First-principles data

Crystal & Space group & Method & Remark & Result \\
\hline
SnBi4Se7 & P-3m1 & DFT (LDA) & without LO-TO splitting & highest optical phonon frequency at Γ 180 cm-1 \\
tetragonal AgIr2Sc3 & #123 & DFT-HSE06 & without LO-TO splitting & highest optical phonon frequency at Γ 339 cm-1 \\
hexagonal AuYGe & #186 & DFT-r2SCAN & without LO-TO splitting & highest optical phonon frequency at Γ 199 cm-1 \\
rhombohedral ordered Ga0.5In0.5S & #166 & optB88-vdW & - & bulk modulus B0 54 GPa \\